Relaxed structures from a DFT study of SiHI2 adsorbed on Si-terminated Mo3Si(110) precovered with 5.9 O per nm²

They can include metastable forms and reference structures, such as a clean host or a free molecule. Learned potentials proposed many of the starting structures, and made any amorphous part.

A slab (HI2Mo48O8Si25), relaxed in rev-vdW-DF2 with the first 32 atoms held:
84
Lattice="11.9807 0 0 -3.9936 11.2955 0 0 0 22.5" pbc="T T F"
Si 5.99 0 6
Si 9.984 1.412 6
Si 1.997 2.824 6
Si 5.99 4.236 6
Si -1.997 5.648 6
Si 1.997 7.06 6
Si 5.99 8.472 6
Si -1.997 9.884 6
Mo 0.499 0.706 6.865
Mo 3.494 0.706 6.865
Mo -0.499 3.53 6.865
Mo 8.486 3.53 6.865
Mo 4.493 6.354 6.865
Mo 7.488 6.354 6.865
Mo 0.499 9.178 6.865
Mo 3.494 9.178 6.865
Mo 7.987 0.706 7.729
Mo 5.99 2.118 7.729
Mo 3.994 3.53 7.729
Mo 1.997 4.942 7.729
Mo 0 6.354 7.729
Mo -1.997 7.766 7.729
Mo 7.987 9.178 7.729
Mo 5.99 10.589 7.729
Mo 1.498 2.118 8.594
Mo 10.483 2.118 8.594
Mo 6.489 4.942 8.594
Mo 9.485 4.942 8.594
Mo 2.496 7.766 8.594
Mo 5.491 7.766 8.594
Mo -1.498 10.589 8.594
Mo 1.498 10.589 8.594
Si 3.982 1.431 9.444
Si 0.001 4.23 9.445
Si 3.972 5.655 9.445
Si 0.008 8.475 9.43
Si 7.968 2.822 9.48
Si 7.988 7.025 9.472
Si 3.997 9.872 9.453
Si -3.965 11.293 9.459
Mo 9.432 0.652 10.334
Mo 5.421 3.503 10.339
Mo 1.406 6.322 10.31
Mo -1.468 6.422 10.297
Mo -2.539 9.087 10.308
Mo 6.546 9.222 10.313
Mo 6.484 0.769 10.35
Mo 2.526 3.617 10.37
Mo 10.024 3.516 11.137
Mo 0.058 10.552 11.113
Mo 2.096 0.688 11.162
Mo 0.056 2.084 11.155
Mo 8.018 4.879 11.238
Mo 5.996 6.327 11.172
Mo 4.011 7.69 11.155
Mo 2.066 9.189 11.175
Mo 4.503 2.072 12.14
Mo 0.423 4.871 12.079
Mo 4.474 10.534 12.121
Mo 7.609 10.617 12.087
Mo 7.422 2.043 12.185
Mo 3.392 5.002 12.245
Mo 8.435 7.666 12.2
Mo -0.408 7.87 12.156
Si 9.961 1.529 12.74
Si 1.87 2.829 12.749
Si -1.886 5.709 12.678
Si 1.938 7.067 12.699
Si 6.045 8.518 12.702
Si -2.004 9.794 12.656
Si 5.916 4.419 12.786
O 11.465 1.041 13.247
O 2.731 1.524 13.244
O 2.753 9.992 13.159
Si 1.431 11.004 13.166
O 7.392 3.901 13.284
O 8.668 0.902 13.575
O 5.883 1.265 13.565
O 4.601 3.805 13.586
O 1.836 4.217 13.649
Si -0.58 7.819 14.585
I 8.81 7.632 15.193
I 0.312 10.201 15.558
H -0.049 7.002 15.724

A slab (HI2Mo48O8Si25), relaxed in rev-vdW-DF2 with the first 32 atoms held:
84
Lattice="11.9807 0 0 -3.9936 11.2955 0 0 0 22.5" pbc="T T F"
Si 5.99 0 6
Si 9.984 1.412 6
Si 1.997 2.824 6
Si 5.99 4.236 6
Si -1.997 5.648 6
Si 1.997 7.06 6
Si 5.99 8.472 6
Si -1.997 9.884 6
Mo 0.499 0.706 6.865
Mo 3.494 0.706 6.865
Mo -0.499 3.53 6.865
Mo 8.486 3.53 6.865
Mo 4.493 6.354 6.865
Mo 7.488 6.354 6.865
Mo 0.499 9.178 6.865
Mo 3.494 9.178 6.865
Mo 7.987 0.706 7.729
Mo 5.99 2.118 7.729
Mo 3.994 3.53 7.729
Mo 1.997 4.942 7.729
Mo 0 6.354 7.729
Mo -1.997 7.766 7.729
Mo 7.987 9.178 7.729
Mo 5.99 10.589 7.729
Mo 1.498 2.118 8.594
Mo 10.483 2.118 8.594
Mo 6.489 4.942 8.594
Mo 9.485 4.942 8.594
Mo 2.496 7.766 8.594
Mo 5.491 7.766 8.594
Mo -1.498 10.589 8.594
Mo 1.498 10.589 8.594
Si 0.008 0.031 9.449
Si 8.003 2.806 9.435
Si 3.994 9.885 9.45
Si 4.015 1.4 9.456
Si 0.003 4.235 9.469
Si 3.991 5.631 9.454
Si 7.975 7.069 9.463
Si -0.012 8.51 9.468
Mo 9.474 0.61 10.323
Mo 6.584 0.743 10.324
Mo 5.475 3.464 10.336
Mo 2.564 3.551 10.349
Mo -1.452 6.432 10.31
Mo -2.536 9.138 10.334
Mo 6.551 9.253 10.274
Mo 1.48 6.28 10.35
Mo 1.962 0.755 11.133
Mo 9.92 3.534 11.147
Mo 3.969 7.793 11.11
Mo 1.934 9.194 11.133
Mo -0.059 2.187 11.203
Mo 7.953 4.95 11.154
Mo 5.927 6.353 11.184
Mo -0.009 10.71 11.235
Mo 7.581 2.164 12.086
Mo -0.505 7.872 12.136
Mo 4.524 2.112 12.19
Mo 3.481 4.904 12.195
Mo 0.463 4.997 12.205
Mo 8.387 7.695 12.168
Mo 4.462 10.435 12.239
Mo 7.554 10.704 12.189
Si 6.029 8.537 12.585
Si 9.904 1.32 12.716
Si 9.877 5.7 12.678
Si -2.069 9.868 12.724
Si 2.239 11.26 12.715
Si 1.998 2.611 12.798
Si 6.175 4.233 12.775
Si 2.203 7.141 12.76
O 4.681 0.242 13.242
O 1.226 8.399 13.212
O 0.514 3.145 13.272
O 5.23 5.477 13.276
O 6.119 2.8 13.61
O 3.315 3.215 13.608
O 2.031 5.717 13.595
O -0.746 6.104 13.585
Si 7.387 10.285 14.616
I 8.184 7.797 15.125
I 4.786 10.124 15.189
H 7.866 10.939 15.885

A slab (HI2Mo48O8Si25), relaxed in rev-vdW-DF2 with the first 32 atoms held:
84
Lattice="11.9807 0 0 -3.9936 11.2955 0 0 0 22.5" pbc="T T F"
Si 5.99 0 6
Si 9.984 1.412 6
Si 1.997 2.824 6
Si 5.99 4.236 6
Si -1.997 5.648 6
Si 1.997 7.06 6
Si 5.99 8.472 6
Si -1.997 9.884 6
Mo 0.499 0.706 6.865
Mo 3.494 0.706 6.865
Mo -0.499 3.53 6.865
Mo 8.486 3.53 6.865
Mo 4.493 6.354 6.865
Mo 7.488 6.354 6.865
Mo 0.499 9.178 6.865
Mo 3.494 9.178 6.865
Mo 7.987 0.706 7.729
Mo 5.99 2.118 7.729
Mo 3.994 3.53 7.729
Mo 1.997 4.942 7.729
Mo 0 6.354 7.729
Mo -1.997 7.766 7.729
Mo 7.987 9.178 7.729
Mo 5.99 10.589 7.729
Mo 1.498 2.118 8.594
Mo 10.483 2.118 8.594
Mo 6.489 4.942 8.594
Mo 9.485 4.942 8.594
Mo 2.496 7.766 8.594
Mo 5.491 7.766 8.594
Mo -1.498 10.589 8.594
Mo 1.498 10.589 8.594
Si 3.978 1.433 9.443
Si 7.968 2.823 9.447
Si -0.001 4.232 9.436
Si 3.999 5.652 9.442
Si 0.012 0.007 9.462
Si 7.997 7.032 9.461
Si 0.028 8.483 9.468
Si 3.99 9.9 9.472
Mo 6.487 0.782 10.345
Mo 2.495 3.634 10.302
Mo 1.433 6.31 10.305
Mo -1.433 6.418 10.303
Mo -2.517 9.116 10.31
Mo 6.524 9.249 10.337
Mo 9.42 0.687 10.355
Mo 5.419 3.474 10.367
Mo 10.046 3.51 11.123
Mo 4.029 7.738 11.132
Mo 2.084 0.728 11.16
Mo 0.061 2.09 11.169
Mo 8.024 4.837 11.171
Mo 6.038 6.312 11.152
Mo 2.064 9.176 11.223
Mo 0.024 10.594 11.167
Mo 3.515 5.037 12.069
Mo 8.512 7.644 12.075
Mo 7.563 10.606 12.137
Mo 7.49 2.123 12.173
Mo 4.386 2.189 12.238
Mo 0.42 4.883 12.2
Mo -0.431 7.805 12.213
Mo 4.516 10.646 12.206
Si 1.962 2.908 12.716
Si -1.984 5.637 12.698
Si 2.033 6.993 12.677
Si 5.88 8.442 12.74
Si -1.999 9.802 12.718
Si 5.772 -0.001 12.79
Si 9.993 1.651 12.789
Si 5.913 4.361 12.752
O 11.483 1.105 13.233
O 6.835 7.173 13.226
O 7.429 3.985 13.25
O 2.759 10.069 13.279
O 8.69 1.031 13.61
O 5.903 1.447 13.591
O 4.597 3.915 13.648
O 6.033 9.854 13.591
H -0.473 7.686 14.083
Si 0.106 6.14 14.316
I 9.892 5.493 15.626
I 1.752 6.78 16.1

A slab (HI2Mo48O8Si25), relaxed in rev-vdW-DF2 with the first 32 atoms held:
84
Lattice="11.9807 0 0 -3.9936 11.2955 0 0 0 22.5" pbc="T T F"
Si 5.99 0 6
Si 9.984 1.412 6
Si 1.997 2.824 6
Si 5.99 4.236 6
Si -1.997 5.648 6
Si 1.997 7.06 6
Si 5.99 8.472 6
Si -1.997 9.884 6
Mo 0.499 0.706 6.865
Mo 3.494 0.706 6.865
Mo -0.499 3.53 6.865
Mo 8.486 3.53 6.865
Mo 4.493 6.354 6.865
Mo 7.488 6.354 6.865
Mo 0.499 9.178 6.865
Mo 3.494 9.178 6.865
Mo 7.987 0.706 7.729
Mo 5.99 2.118 7.729
Mo 3.994 3.53 7.729
Mo 1.997 4.942 7.729
Mo 0 6.354 7.729
Mo -1.997 7.766 7.729
Mo 7.987 9.178 7.729
Mo 5.99 10.589 7.729
Mo 1.498 2.118 8.594
Mo 10.483 2.118 8.594
Mo 6.489 4.942 8.594
Mo 9.485 4.942 8.594
Mo 2.496 7.766 8.594
Mo 5.491 7.766 8.594
Mo -1.498 10.589 8.594
Mo 1.498 10.589 8.594
Si 3.968 5.652 9.44
Si 7.992 7.051 9.449
Si 0.016 8.481 9.444
Si 0.022 0 9.461
Si 3.976 1.417 9.456
Si 7.968 2.815 9.467
Si -0.001 4.218 9.456
Si 3.994 9.882 9.466
Mo 9.432 0.646 10.336
Mo 5.407 3.498 10.297
Mo 1.416 6.31 10.309
Mo -1.458 6.431 10.293
Mo -2.536 9.107 10.309
Mo 6.547 9.228 10.317
Mo 6.488 0.786 10.364
Mo 2.53 3.606 10.369
Mo 9.99 3.519 11.145
Mo 0.072 10.55 11.127
Mo 2.083 0.667 11.175
Mo 0.039 2.058 11.165
Mo 8.008 4.91 11.176
Mo 6.003 6.291 11.163
Mo 4.027 7.675 11.153
Mo 2.102 9.19 11.193
Mo 4.501 2.063 12.142
Mo 0.435 4.859 12.078
Mo 7.576 10.602 12.136
Mo 7.365 2.072 12.213
Mo 3.475 4.976 12.23
Mo 8.468 7.641 12.169
Mo -0.394 7.861 12.163
Mo 4.541 10.503 12.158
Si 9.925 1.582 12.735
Si 1.888 2.83 12.737
Si 6.061 4.216 12.709
Si -1.88 5.673 12.668
Si 1.966 7.041 12.695
Si 6.082 8.367 12.688
Si -2.003 9.79 12.671
O 11.433 1.102 13.225
O 2.732 1.521 13.249
O 2.78 9.97 13.188
Si 1.455 10.975 13.18
O 8.62 0.949 13.549
O 5.86 1.245 13.589
O 4.656 3.854 13.57
O 1.865 4.216 13.639
O 5.998 9.79 13.583
Si -0.61 7.828 14.592
I 8.746 7.675 15.141
I 0.309 10.174 15.579
H -0.129 6.992 15.742

A slab (HI2Mo48O8Si25), relaxed in rev-vdW-DF2 with the first 32 atoms held:
84
Lattice="11.9807 0 0 -3.9936 11.2955 0 0 0 22.5" pbc="T T F"
Si 5.99 0 6
Si 9.984 1.412 6
Si 1.997 2.824 6
Si 5.99 4.236 6
Si -1.997 5.648 6
Si 1.997 7.06 6
Si 5.99 8.472 6
Si -1.997 9.884 6
Mo 0.499 0.706 6.865
Mo 3.494 0.706 6.865
Mo -0.499 3.53 6.865
Mo 8.486 3.53 6.865
Mo 4.493 6.354 6.865
Mo 7.488 6.354 6.865
Mo 0.499 9.178 6.865
Mo 3.494 9.178 6.865
Mo 7.987 0.706 7.729
Mo 5.99 2.118 7.729
Mo 3.994 3.53 7.729
Mo 1.997 4.942 7.729
Mo 0 6.354 7.729
Mo -1.997 7.766 7.729
Mo 7.987 9.178 7.729
Mo 5.99 10.589 7.729
Mo 1.498 2.118 8.594
Mo 10.483 2.118 8.594
Mo 6.489 4.942 8.594
Mo 9.485 4.942 8.594
Mo 2.496 7.766 8.594
Mo 5.491 7.766 8.594
Mo -1.498 10.589 8.594
Mo 1.498 10.589 8.594
Si 7.974 7.06 9.449
Si 0.003 8.458 9.425
Si 4.006 9.876 9.449
Si 3.991 1.42 9.465
Si 7.994 2.818 9.472
Si -0.027 4.22 9.472
Si 3.993 5.666 9.469
Si -3.98 11.276 9.45
Mo 9.472 0.63 10.344
Mo 6.559 0.73 10.3
Mo 2.519 3.597 10.313
Mo 1.444 6.286 10.298
Mo -1.435 6.399 10.302
Mo -2.497 9.074 10.3
Mo 5.47 3.447 10.367
Mo 6.549 9.242 10.379
Mo 7.958 4.976 11.128
Mo 1.908 9.2 11.127
Mo -0.045 10.624 11.147
Mo 1.945 0.691 11.174
Mo -0.036 2.087 11.182
Mo 9.921 3.534 11.211
Mo 5.924 6.402 11.157
Mo 3.919 7.855 11.167
Mo 3.47 5.059 12.111
Mo 8.462 7.689 12.076
Mo 4.495 2.145 12.217
Mo 7.464 2.071 12.194
Mo 0.395 4.921 12.202
Mo -0.44 7.835 12.2
Mo 7.59 10.513 12.25
Mo 4.382 10.593 12.162
Si 1.863 2.925 12.705
Si 9.925 5.725 12.685
Si 1.966 7.058 12.692
Si 6.027 8.369 12.745
Si -1.956 9.84 12.708
Si 1.845 11.265 12.714
Si 10.157 1.385 12.77
Si 6.202 4.326 12.776
O 5.189 5.564 13.212
O 4.507 8.739 13.242
O 9.21 2.632 13.272
O 7.223 0.372 13.589
O 6.035 2.907 13.616
O 3.277 3.249 13.558
O 7.353 8.78 13.644
O 6.039 11.239 13.577
H 0.508 4.993 14.053
Si -0.109 6.551 14.307
I 2.035 7.191 15.662
I -1.775 5.856 16.058

A slab (Mo48O8Si24), relaxed in rev-vdW-DF2 with the first 32 atoms held:
80
Lattice="11.9807 0 0 -3.9936 11.2955 0 0 0 22.5" pbc="T T F"
Si 5.99 0 6
Si 9.984 1.412 6
Si 1.997 2.824 6
Si 5.99 4.236 6
Si -1.997 5.648 6
Si 1.997 7.06 6
Si 5.99 8.472 6
Si -1.997 9.884 6
Mo 0.499 0.706 6.865
Mo 3.494 0.706 6.865
Mo -0.499 3.53 6.865
Mo 8.486 3.53 6.865
Mo 4.493 6.354 6.865
Mo 7.488 6.354 6.865
Mo 0.499 9.178 6.865
Mo 3.494 9.178 6.865
Mo 7.987 0.706 7.729
Mo 5.99 2.118 7.729
Mo 3.994 3.53 7.729
Mo 1.997 4.942 7.729
Mo 0 6.354 7.729
Mo -1.997 7.766 7.729
Mo 7.987 9.178 7.729
Mo 5.99 10.589 7.729
Mo 1.498 2.118 8.594
Mo 10.483 2.118 8.594
Mo 6.489 4.942 8.594
Mo 9.485 4.942 8.594
Mo 2.496 7.766 8.594
Mo 5.491 7.766 8.594
Mo -1.498 10.589 8.594
Mo 1.498 10.589 8.594
Si 0.006 0.025 9.445
Si 7.989 2.809 9.435
Si 3.976 9.875 9.436
Si 4.01 1.398 9.468
Si 0.007 4.232 9.474
Si 3.996 5.631 9.465
Si 7.96 7.051 9.457
Si -0.002 8.501 9.462
Mo 9.451 0.622 10.298
Mo 6.552 0.752 10.329
Mo 5.474 3.465 10.345
Mo -1.439 6.411 10.31
Mo -2.522 9.119 10.318
Mo 6.539 9.252 10.316
Mo 2.557 3.545 10.35
Mo 1.482 6.279 10.353
Mo 1.944 0.739 11.148
Mo 9.906 3.524 11.144
Mo 3.976 7.797 11.121
Mo 1.932 9.193 11.13
Mo -0.077 2.164 11.198
Mo 7.943 4.942 11.167
Mo 5.928 6.375 11.203
Mo -0.022 10.69 11.242
Mo 7.543 2.131 12.125
Mo 8.41 7.74 12.072
Mo -0.506 7.851 12.133
Mo 4.48 10.503 12.104
Mo 7.511 10.668 12.091
Mo 4.511 2.102 12.192
Mo 3.474 4.902 12.199
Mo 0.451 4.993 12.202
Si 9.893 1.33 12.701
Si 9.85 5.713 12.69
Si 6.016 8.556 12.709
Si -2.093 9.86 12.712
Si 2.237 11.231 12.745
Si 1.984 2.615 12.795
Si 6.16 4.245 12.783
Si 2.214 7.142 12.769
O 4.663 0.225 13.23
O 1.216 8.383 13.214
O 0.507 3.154 13.276
O 5.208 5.478 13.294
O 6.109 2.805 13.609
O 3.306 3.208 13.607
O 2.024 5.713 13.591
O -0.751 6.098 13.575
